Calculated properties

Within r2SCAN-D4//ωB97X-D3(BJ), the gas-phase dissociation Zr(NMe2)3 → Zr(NMe2)2 + NMe2 (remark: not checked against measurements; a ground state's spin is unsure) is found to have a bond strength (BDE, 0 K) of 3.71 eV. Within ωB97M-V//ωB97X-D3(BJ), cleavage of the PbCl–Cl bond in gas-phase PbCl2 (remark: not checked against measurements) is found to have a bond strength (BDE, 0 K) of 3.36 eV. cleavage of the PS–S bond in gas-phase PS2 was studied in PBE0-D3(BJ)//ωB97X-D3(BJ) (remark: not checked against measurements), where its bond strength (BDE, 0 K) equals 3.35 eV. the gas-phase dissociation SeMe(NHMe) → Se(NHMe) + CH3 was studied in B2GP-PLYP-D3(BJ)//ωB97X-D3(BJ) (remark: not checked against measurements), where its bond strength (BDE, 0 K) equals 2.18 eV. cleavage of the Te(OH)–O bond in gas-phase TeO(OH) was studied in B2GP-PLYP-D3(BJ)//ωB97X-D3(BJ) (remark: not checked against measurements), where its bond strength (BDE, 0 K) equals 3.79 eV. Within CCSD(T)//ωB97X-D3(BJ), AgBr → Ag + Br (gas phase) (remark: not checked against measurements; includes a large, rough spin-orbit shift) is found to have a bond strength (BDE, 0 K) of 2.75 eV. Within ωB97M-V//ωB97X-D3(BJ), cleavage of the MoFCl–F bond in gas-phase MoF2Cl (remark: not checked against measurements) is found to have a bond strength (BDE, 0 K) of 5.33 eV. Within r2SCAN-D4//ωB97X-D3(BJ), the gas-phase dissociation TeCl(OEt) → TeCl + OEt (remark: not checked against measurements; a structure keeps a stray imaginary mode) is found to have a bond strength (BDE, 0 K) of 2.06 eV. Within B2GP-PLYP-D3(BJ)//ωB97X-D3(BJ), the gas-phase dissociation Ru(allyl)(CO)2 → Ru(CO)2 + allyl (remark: not checked against measurements) is found to have a bond strength (BDE, 0 K) of 3.09 eV. Within ωB97M-V//ωB97X-D3(BJ), the gas-phase dissociation ZrCpBr3 → ZrCpBr2 + Br (remark: not checked against measurements) is found to have a bond strength (BDE, 0 K) of 3.92 eV. Within CCSD(T)//ωB97X-D3(BJ), the gas-phase dissociation AsH2(NHtBu) → AsH(NHtBu) + H (remark: not checked against measurements) is found to have a bond strength (BDE, 0 K) of 2.87 eV. Within r2SCAN-D4//ωB97X-D3(BJ), the gas-phase dissociation ZrCl3(NCO) → ZrCl2(NCO) + Cl (remark: not checked against measurements) is found to have a bond strength (BDE, 0 K) of 4.99 eV. Within ωB97M-V//ωB97X-D3(BJ), the gas-phase dissociation InMe2(NCO) → InMe2 + NCO (remark: not checked against measurements) is found to have a bond strength (BDE, 0 K) of 4.18 eV. the gas-phase dissociation MoCpCl(CO) → MoCpCl + CO was studied in PBE0-D3(BJ)//ωB97X-D3(BJ) (remark: not checked against measurements), where its bond strength (BDE, 0 K) equals 1.56 eV. Within r2SCAN-D4//ωB97X-D3(BJ), the gas-phase dissociation ZnMe(NEtMe) → ZnMe + NEtMe (remark: not checked against measurements) is found to have a bond strength (BDE, 0 K) of 2.81 eV. Within B2GP-PLYP-D3(BJ)//ωB97X-D3(BJ), the gas-phase dissociation PH2F → PH2 + F (remark: not checked against measurements) is found to have a bond strength (BDE, 0 K) of 4.66 eV.